When a Ga atom (bonded to 4 O; to 5 O without the defect; 2.14 Å from the defect) at an O vacancy holding one H (charge +1; as H on metal; the missing O was bonded to 1 In and 2 Ga; nearest metals Ga at 2.1 Å, Ga at 2.4 Å, In at 2.7 Å, Zn at 3.2 Å and Zn at 3.2 Å) in amorphous In-Ga-Zn-O (In:Ga:Zn = 2:1:2) is calculated with DFT (r2SCAN) (remark: such values missed their lab check; a learned potential made the glass), the ⁷¹Ga quadrupole coupling C_Q (eQV_zz/h) is 14.5 MHz and the quadrupolar asymmetry parameter η_Q is 0.56.
When the gas-phase reaction HMe-amd → CH3NC(CH3)NCH2 + H2 (HMe-amd: N,N'-dimethylacetamidine) is calculated with PBE0-D3(BJ) (remark: not checked against measurements), the enthalpy change for the reaction at 298 K is 153.7 kJ/mol and the reaction entropy at 298 K and 1 bar is 123 J/(mol K).
When WCl₆ adsorbed on the amorphous SiO₂ surface carrying 4.1 OH per square nanometre (molecular adsorption, coverage 0.69 nm⁻²) is calculated with r²SCAN+rVV10 (remark: one small patch, and a learned potential made the glass; the surface is metastable, as it has a lower form), the shortest hydrogen bond donated by surface O-H groups, H···Cl distance is 2.22 angstrom and the largest W-Cl bond length change upon adsorption is 0.105 angstrom.
When gaseous IO⁻ (singlet, anion of: iodine monoxide) is calculated with ωB97X-D3(BJ), the net atomic charge of oxygen in the Hirshfeld scheme is -0.63 e and the net atomic charge of iodine in the Hirshfeld scheme is -0.37 e.